Calculated properties

Compound & System & Method & Remark & Vacuum level offset ΔE_vac (positive polar face minus negative polar face) [eV] \\
\hline
a free-standing (001) film of 6 cation layers cut from polar orthorhombic (Pca21) ZrO2 & polar axis c, with 1 × (O replaced by N on the positive face and H⁺ added on the negative face) per 27 Å² cell & PBEsol on r2SCAN+rVV10 geometries & not checked against measurements; sensitive to the arrangement of H & 1.23 \\
freestanding (001)-oriented HfO2 thin film 2 cation layers thick, cut from the ferroelectric orthorhombic Pca2_1 phase & c as polar axis, positive polar surface functionalized with OH⁻ and negative one with H⁺, areal density 1 per 26 Å² each & HSE06 on r2SCAN+rVV10 geometries & not checked against measurements; sensitive to the arrangement of H & 0.30 \\
a free-standing (011) film of 8 cation layers cut from polar orthorhombic (Pca21) Hf0.5Zr0.5O2 & polar axis c, Hf and Zr in alternate planes, with 4 H2O taken up on each face and 1 × (H⁺ taken off on the positive face and H⁺ added on the negative face) per 37 Å² cell & r2SCAN on r2SCAN+rVV10 geometries & not checked against measurements; some molecules are loosely bound and turn easily; sensitive to the arrangement of H & 1.26 \\